- hexagonal AlNiLa (P6̄m2): rev-vdW-DF2 formation energy from the elements -0.4 eV per atom
- NbCo4Al3 (I4/mmm): GGA-PBEsol electronic density of states near the Fermi level (within about 0.2 eV) 0.415 states/eV per atom, spin polarization P close to the Fermi level 46.72 %, largest atomic spin magnetic moment 0.569 μ_B
- monoclinic Os₃WP₆Sb₂ (Cm), cell parameters taken from WMo₃P₆Sb₂: GGA-PBEsol electronic density of states near the Fermi level (within about 0.4 eV) 0.485 states/eV per atom
- Ta5Nb3 (Im-3m): HSE K_0 196 GPa